[DFT (r2SCAN)] PtSr3Zn3(10-1) slab in C2/m: work function Φ = 2.63 eV
[DFT (r2SCAN)] Ca2Pd2Sn(11-1) slab in C2/c: work function Φ = 3.32 eV
[DFT (r2SCAN)] Ni2SiTi(10-16) slab in P6_3/mmc, NM calculation: work function Φ = 3.97 eV
[DFT (r2SCAN)] Cu3Ge(211) slab in Pm-3m: work function Φ = 4.64 eV; vs lab value: Cu3Ge (ε1 (orthorhombic), Pmmn): work function 4.47 eV (film, epitaxial on c-plane sapphire, twinned, average over surface, KPFM)
[DFT (r2SCAN)] AsAuSr(10-13) slab in P6_3/mmc: work function Φ = 2.80 eV
[DFT (r2SCAN)] CrTiV2(010) slab in Immm: work function Φ = 4.44 eV
[DFT (r2SCAN)] Ag5Mg(151) slab in Cmmm: work function Φ = 4.16 eV
[r2SCAN+rVV10] AlC2Nb3(10-10) slab in P6_3/mmc: work function Φ = 4.01 eV